## CrBr2 in C2/m, (001) surface, ending in Br over Cr, from the bulk band edges
DFT-HSE06 results
electron affinity χ: 3.48 eV

## (0 0 1) Mn3Sb4(N2H4)2(OH)2S8 surface in #2, Sb-terminated, with S, S, Sb and S beneath
r²SCAN+rVV10 results
average surface stress (f_xx + f_yy)/2 (positive in tension): 0.0 N/m

## (1 1 -1) CaMg5Se6 surface in #12, Se-terminated, with 2 Mg beneath, from the bulk band edges
DFT-HSE06 results
electron affinity χ: 3.26 eV

## AgTa2S4 in P-3m1
r²SCAN+rVV10 results
enthalpy of formation: -1.00 eV/atom

## BeO in #186, N diffusing interstitially, wurtzite, -3 charge state
DFT-r2SCAN results
migration energy (E_m) for three-dimensional transport: 2.94 eV

## Ca2RhNbO6 in P21/c, (001) surface, ending in Ca2O2 over 2 O, from the bulk band edges
DFT-r2SCAN results
electron affinity χ: 2.00 eV

## LaCuHf2N4 in Cmcm, Hf on La's site, in equilibrium with the phases into which the crystal would decompose
r²SCAN with HSE06 band edges results
remark: further charges may be stable
defect formation energy with E_F halfway between the VBM and CBM: 1.76 eV

## BeGeP2 in I-42d, interstitial P
r²SCAN with HSE06 band edges results
(+1/0) level relative to the valence band maximum: 0.92 eV
(+1/0) level's depth below the conduction band minimum: 0.69 eV
(0/-1) level relative to the valence band maximum: 1.02 eV
(0/-1) level's depth below the conduction band minimum: 0.59 eV

## wülfingite (Zn(OH)2), neutral vacant O site (VO), Wyckoff 4a, (x, y, z) = (0.12, 0.62, 0.58), O-rich chemical potentials
DFT-r2SCAN results
unrelaxed defect formation energy: 5.63 eV
Δμ_tot: 0.0 μB

## Ca9Bi3N2 in P-3m1, (0001) surface, ending in Bi over 3 Ca
r²SCAN+rVV10 results
E_surf: 0.74 J m⁻²

## (0 0 1) Gd3Zn11 surface in #71, Gd-terminated, with 2 Zn beneath
DFT-r2SCAN results
site-projected magnetic moment of the outermost Gd atoms: 7.18 μB

## (0 1 0) Cs2Au2SnS4 surface in #70, terminated by 2 S, with Cs2Au2Sn beneath, from the bulk band edges
DFT-HSE06 results
E_vac − E_VBM: 6.10 eV

## Heusler Co2MnSi in Fm-3m, dilute V solute
DFT-r2SCAN results
remark: it replaces Mn; with a chemical potential of -1.0 eV for the replaced atom
ΔH_sol (elemental solute reference): -1.19 eV

## CuMgInTe3 in #8, H at an interstitial site (H_i)
DFT-HSE06 results
(+1/-1) level relative to the valence band maximum: 0.67 eV
(+1/-1) level's depth below the conduction band minimum: 0.75 eV

## vasilite (Pd16S7), As as a dilute alloying solute
DFT-r2SCAN results
remark: it replaces S; with a chemical potential of -0.89 eV for the replaced atom
ΔH_sol (elemental solute reference): -0.64 eV

## CoNb2S6 in P-1
r²SCAN+rVV10 results
minimum interatomic separation between neighbouring layers: 3.30 Å

## Cs2SO4 in #62, H at an interstitial site (H_i)
DFT-HSE06 results
(+1/-1) level relative to the valence band maximum: 4.19 eV
(+1/-1) level's depth below the conduction band minimum: 2.83 eV

## YCuOSe in P4/nmm, Zr on Y's site
DD-RSH-CAM results
(+1/0) level relative to the valence band maximum: 2.33 eV
(+1/0) level's depth below the conduction band minimum: 0.68 eV
(0/-1) level relative to the valence band maximum: 2.70 eV
(0/-1) level's depth below the conduction band minimum: 0.31 eV

## (1 0 0) PbTiO3 surface in #13, terminated by a half layer of Pb, with O beneath, from the bulk band edges
DFT-r2SCAN results
electron affinity χ: 1.95 eV

## AgBi2Se3Cl in #11, antisite Ag on the Bi sublattice (AgBi), Wyckoff site 2e at 0.19, 0.25, 0.93, growth conditions giving the lowest defect formation energy
r²SCAN+rVV10 with HSE06 band edges results
remark: further charges may be stable
defect formation energy with E_F halfway between the VBM and CBM: 0.60 eV

## SrCu4S3 in Cmcm, (010) surface, ending in Sr over 2 S
DFT-r2SCAN results
E_surf: 0.44 J m⁻²

## (10-12) wadeite-type Rb2TiSi3O9 surface, terminated by O (out of SiO), with O (out of RbO), O, Rb (out of RbO), O, Si, Si (out of SiO) and Rb beneath, from the bulk band edges
DFT-r2SCAN results
E_vac − E_VBM: 6.29 eV

## tetragonal SrHfO3 in #140, Ni on the Hf site (NiHf)
r²SCAN with HSE06 band edges results
remark: The perfect crystal gains by a distortion that a defect or a carrier set off in another calculation, so it is probably unstable at 0 K, and these numbers are for the undistorted form
unpaired-spin count for q = -3: 1

## (1 1 2) Ba4P2O surface in #139, terminated by a half layer of O, with P beneath, from the bulk band edges
r²SCAN+rVV10 results
E_vac − E_VBM: 3.17 eV